When a (11-20) slab of Hf2WTiC4 (space group R3m) (6.3-Å-thick slab) is calculated with HSE12s, the electronic density of states near the Fermi level (within about 0.2 eV) is 0.269 states/eV per atom.

When a (110) thin film of Sr2CaMg3 (~9 Å thick, indexed on the ordered crystal's axes, outermost Ca replaced by Ba) is calculated with HSE, the electronic density of states near the Fermi level (within about 0.2 eV) is 0.919 states/eV per atom.

When Te_Se (site 2 of 2) in Ti3S4Se2 (space group P3m1) (substitution level 1/8) is calculated with HSE06+D3(BJ), the substitution energy E_sub is 0.71 eV.

We ran GGA-PBEsol on S_O (site 2 of 2) in KH4MnO2Cl3 (space group P-1) (substitution level 1/8) and found that its cell parameter a is 6.328 Å, its lattice constant b is 7.036 Å, its c-axis lattice parameter is 9.357 Å, its ⟨dNN⟩ (dopant site, 2-fold coordination) is 1.383 Å and its ΔV_atom/V_atom is 4.184 %.

We ran r²SCAN on the (11-20) surface of TiV2NiSi2 (space group R-3m) (5.5 Å film) (remark: doubtful) and found that its E_vac − EF is 4.19 eV.

We ran r²SCAN on a freestanding sheet of InSe2 and found that its cell parameter a is 3.926 Å, its lattice constant b is 7.314 Å and its vertical distance between the top and bottom atoms is 8.078 Å.

We ran r²SCAN on a neutral Ca vacancy in Ca3Pd4Al4 (space group I-42m) (33-atom cell) and found that its electronic density of states near the Fermi level (within about 0.4 eV) is 0.461 states/eV per atom.

When a freestanding sheet of Ca2PbBr6 (space group C2/m) (1 layer thick) is calculated with SevenNet-l3i5+D3(BJ) (machine-learned potential), the E_form is -1.84 eV atom⁻¹.

When BaSr4Zn (space group P4/mmm) is calculated with GGA-PBEsol, the lowest optical phonon frequency at Γ (imaginary shown as negative) is 30.42 cm-1.

When v_Cu^0 in NiCu2Al4 (space group I4/mmm) (calculated in a cell of 28 atoms) is calculated with r²SCAN, the average outward relaxation of the first-neighbor shell around the defect is -0.042 Å and the maximum displacement of a host atom from its unrelaxed position is 0.052 Å.

When a (11-20) slab of Mg2YAs2 (space group P-3m1) (10.7-Å-thick slab) is calculated with HSE, the electronic density of states near the Fermi level (within about 0.2 eV) is 0.402 states/eV per atom.

We ran r2SCAN+SOC on v_In^0 (6-fold site) in La2Zn2In3 (space group P2_1/m) (28-atom host supercell, chemical potentials taken from the elemental phases) (remark: doubtful: it includes the strain energy of another functional's geometry) and found that its E_form is 1.96 eV.